First-principles data

At the r2SCAN+rVV10 level, Sr$_2$CaBi$_2$ [P-3m1, trigonal] shows a one-dimensional r.m.s. amplitude of vibration of strontium atoms at 298 K of 0.131 Å, a one-dimensional r.m.s. amplitude of vibration of calcium atoms at 298 K of 0.147 Å and a one-dimensional r.m.s. amplitude of vibration of bismuth atoms at 298 K of 0.120 Å. According to r²SCAN, Ca3PN [Pnma] has a one-dimensional r.m.s. amplitude of vibration of calcium atoms at 298 K of 0.101 Å, a one-dimensional r.m.s. amplitude of vibration of phosphorus atoms at 298 K of 0.104 Å and a one-dimensional r.m.s. amplitude of vibration of nitrogen atoms at 298 K of 0.081 Å. According to r²SCAN, Ca$_2$(BO$_3$)Cl [P2$_1$/c, monoclinic] has a one-dimensional r.m.s. amplitude of vibration of calcium atoms at 298 K of 0.087 Å, a one-dimensional r.m.s. amplitude of vibration of boron atoms at 298 K of 0.083 Å, a one-dimensional r.m.s. amplitude of vibration of oxygen atoms at 298 K of 0.094 Å and a one-dimensional r.m.s. amplitude of vibration of chlorine atoms at 298 K of 0.110 Å. According to r2SCAN+rVV10, SrI2-type europium(II) iodide has a one-dimensional r.m.s. amplitude of vibration of europium atoms at 298 K of 0.136 Å and a one-dimensional r.m.s. amplitude of vibration of iodine atoms at 298 K of 0.146 Å. At the r²SCAN level, Y$_2$Fe$_2$Si$_2$C [C2/m, monoclinic] shows a one-dimensional r.m.s. amplitude of vibration of yttrium atoms at 298 K of 0.068 Å, a one-dimensional r.m.s. amplitude of vibration of iron atoms at 298 K of 0.064 Å, a one-dimensional r.m.s. amplitude of vibration of silicon atoms at 298 K of 0.072 Å and a one-dimensional r.m.s. amplitude of vibration of carbon atoms at 298 K of 0.074 Å. According to r²SCAN, VFe$_4$AlSi$_2$ [R-3m, rhombohedral] has a one-dimensional r.m.s. amplitude of vibration of vanadium atoms at 298 K of 0.052 Å, a one-dimensional r.m.s. amplitude of vibration of iron atoms at 298 K of 0.050 Å, a one-dimensional r.m.s. amplitude of vibration of aluminum atoms at 298 K of 0.056 Å and a one-dimensional r.m.s. amplitude of vibration of silicon atoms at 298 K of 0.057 Å. At the r2SCAN+rVV10 level, magnesium telluride [R-3m, rhombohedral] shows a one-dimensional r.m.s. amplitude of vibration of magnesium atoms at 298 K of 0.144 Å and a one-dimensional r.m.s. amplitude of vibration of tellurium atoms at 298 K of 0.136 Å. According to r2SCAN+U, Li$_2$VF$_6$ [P4$_2$/mnm, tetragonal] has a one-dimensional r.m.s. amplitude of vibration of lithium atoms at 298 K of 0.127 Å, a one-dimensional r.m.s. amplitude of vibration of vanadium atoms at 298 K of 0.079 Å and a one-dimensional r.m.s. amplitude of vibration of fluorine atoms at 298 K of 0.109 Å. At the r²SCAN level, lithium indium tungstate [C2/c, monoclinic] shows a one-dimensional r.m.s. amplitude of vibration of lithium atoms at 298 K of 0.143 Å, a one-dimensional r.m.s. amplitude of vibration of indium atoms at 298 K of 0.074 Å, a one-dimensional r.m.s. amplitude of vibration of tungsten atoms at 298 K of 0.068 Å and a one-dimensional r.m.s. amplitude of vibration of oxygen atoms at 298 K of 0.086 Å. At the r²SCAN level, LiTmSiO$_4$ [Pnma, orthorhombic] shows a one-dimensional r.m.s. amplitude of vibration of lithium atoms at 298 K of 0.158 Å, a one-dimensional r.m.s. amplitude of vibration of thulium atoms at 298 K of 0.068 Å, a one-dimensional r.m.s. amplitude of vibration of silicon atoms at 298 K of 0.068 Å and a one-dimensional r.m.s. amplitude of vibration of oxygen atoms at 298 K of 0.087 Å. According to r2SCAN+rVV10, iridium(III) bromide [C2/m, monoclinic] has a one-dimensional r.m.s. amplitude of vibration of iridium atoms at 298 K of 0.099 Å and a one-dimensional r.m.s. amplitude of vibration of bromine atoms at 298 K of 0.120 Å. According to r²SCAN, Nb$_4$AlC$_3$ [P6$_3$/mmc, hexagonal] has a one-dimensional r.m.s. amplitude of vibration of niobium atoms at 298 K of 0.050 Å, a one-dimensional r.m.s. amplitude of vibration of aluminum atoms at 298 K of 0.086 Å and a one-dimensional r.m.s. amplitude of vibration of carbon atoms at 298 K of 0.059 Å. At the r2SCAN+rVV10 level, thorium tritelluride [P2$_1$/m, monoclinic] shows a one-dimensional r.m.s. amplitude of vibration of thorium atoms at 298 K of 0.100 Å and a one-dimensional r.m.s. amplitude of vibration of tellurium atoms at 298 K of 0.123 Å. At the r²SCAN level, Dy2O2(SO4) [C2/c] shows a one-dimensional r.m.s. amplitude of vibration of dysprosium atoms at 298 K of 0.069 Å, a one-dimensional r.m.s. amplitude of vibration of sulfur atoms at 298 K of 0.068 Å and a one-dimensional r.m.s. amplitude of vibration of oxygen atoms at 298 K of 0.088 Å. According to r²SCAN, rutile magnesium fluoride [P4$_2$/mnm, tetragonal] has a one-dimensional r.m.s. amplitude of vibration of magnesium atoms at 298 K of 0.076 Å and a one-dimensional r.m.s. amplitude of vibration of fluorine atoms at 298 K of 0.091 Å. According to r²SCAN, Na$_3$BeAlSi$_2$O$_8$ [P2$_1$2$_1$2, orthorhombic] has a one-dimensional r.m.s. amplitude of vibration of sodium atoms at 298 K of 0.112 Å, a one-dimensional r.m.s. amplitude of vibration of beryllium atoms at 298 K of 0.079 Å, a one-dimensional r.m.s. amplitude of vibration of aluminum atoms at 298 K of 0.071 Å, a one-dimensional r.m.s. amplitude of vibration of silicon atoms at 298 K of 0.068 Å and a one-dimensional r.m.s. amplitude of vibration of oxygen atoms at 298 K of 0.091 Å. According to r²SCAN, CaMnGe [P4/nmm, tetragonal] has a one-dimensional r.m.s. amplitude of vibration of calcium atoms at 298 K of 0.094 Å, a one-dimensional r.m.s. amplitude of vibration of manganese atoms at 298 K of 0.087 Å and a one-dimensional r.m.s. amplitude of vibration of germanium atoms at 298 K of 0.085 Å. According to r²SCAN, double perovskite Sr$_2$ScSbO$_6$ [P2$_1$/c, monoclinic] has a one-dimensional r.m.s. amplitude of vibration of strontium atoms at 298 K of 0.083 Å, a one-dimensional r.m.s. amplitude of vibration of scandium atoms at 298 K of 0.060 Å, a one-dimensional r.m.s. amplitude of vibration of antimony atoms at 298 K of 0.050 Å and a one-dimensional r.m.s. amplitude of vibration of oxygen atoms at 298 K of 0.088 Å. According to r2SCAN+U, SrMoSiO$_5$ [C2/c, monoclinic] has a one-dimensional r.m.s. amplitude of vibration of strontium atoms at 298 K of 0.103 Å, a one-dimensional r.m.s. amplitude of vibration of molybdenum atoms at 298 K of 0.059 Å, a one-dimensional r.m.s. amplitude of vibration of silicon atoms at 298 K of 0.063 Å and a one-dimensional r.m.s. amplitude of vibration of oxygen atoms at 298 K of 0.084 Å. According to r²SCAN, Ag$_2$MgSiS$_4$ [I-42m, tetragonal] has a one-dimensional r.m.s. amplitude of vibration of silver atoms at 298 K of 0.180 Å, a one-dimensional r.m.s. amplitude of vibration of magnesium atoms at 298 K of 0.127 Å, a one-dimensional r.m.s. amplitude of vibration of silicon atoms at 298 K of 0.099 Å and a one-dimensional r.m.s. amplitude of vibration of sulfur atoms at 298 K of 0.120 Å. According to r2SCAN+U, ZnCoGeO4 [P4122] has a one-dimensional r.m.s. amplitude of vibration of zinc atoms at 298 K of 0.072 Å, a one-dimensional r.m.s. amplitude of vibration of cobalt atoms at 298 K of 0.068 Å, a one-dimensional r.m.s. amplitude of vibration of germanium atoms at 298 K of 0.057 Å and a one-dimensional r.m.s. amplitude of vibration of oxygen atoms at 298 K of 0.069 Å. At the r2SCAN+rVV10 level, Cs$_3$BiO$_3$ [P2$_1$3, cubic] shows a one-dimensional r.m.s. amplitude of vibration of cesium atoms at 298 K of 0.149 Å, a one-dimensional r.m.s. amplitude of vibration of bismuth atoms at 298 K of 0.135 Å and a one-dimensional r.m.s. amplitude of vibration of oxygen atoms at 298 K of 0.163 Å. According to r²SCAN, ZrMnSi [Pnma, orthorhombic] has a one-dimensional r.m.s. amplitude of vibration of zirconium atoms at 298 K of 0.060 Å, a one-dimensional r.m.s. amplitude of vibration of manganese atoms at 298 K of 0.067 Å and a one-dimensional r.m.s. amplitude of vibration of silicon atoms at 298 K of 0.067 Å. At the r2SCAN+rVV10 level, ZnGaAlTe4 [I-4] shows a one-dimensional r.m.s. amplitude of vibration of zinc atoms at 298 K of 0.123 Å, a one-dimensional r.m.s. amplitude of vibration of gallium atoms at 298 K of 0.114 Å, a one-dimensional r.m.s. amplitude of vibration of aluminum atoms at 298 K of 0.109 Å and a one-dimensional r.m.s. amplitude of vibration of tellurium atoms at 298 K of 0.108 Å.